Task: estimate the r2SCAN ΔSCF on HSE06 geometries result for a Si atom (bonded to 1 H at 1.46 Å, 1 O at 1.66 Å and 2 Si at 2.37 to 2.38 Å; bonded to the added H; 2.6 Å into the Si from the interface) at a regular Si-Si bond with added H and NH2 (charge 0; 0.4 Å into the Si from the interface) in a stack of model 2 of the SiO2/Si(001) interface (remark: atoms' shifts narrowly missed their lab check; one small model of the interface; the frozen core made Si's shifts 12% too large in test molecules).
Answer: ΔE_B(Si 2p) relative to the same atom in the defect-free system -0.04 eV

Task: estimate the r2SCAN ΔSCF result for a Si atom (bonded to 4 O at 1.60 to 1.63 Å; 5.4 Å into the amorphous SiO2 from the electrode's outer plane) in a stack of amorphous SiO2 layer between (001)-oriented TaN electrodes with an additional 4.0 oxygen atoms per square nanometre (remark: atoms' shifts narrowly missed their lab check; one small model of the interface; the shift's zero is unsure by a few tenths of an eV; the frozen core made Si's shifts 12% too large in test molecules).
Answer: Si 2p core-level shift with respect to the mean binding energy in a-SiO2 3–5.5 Å from the metal -0.04 eV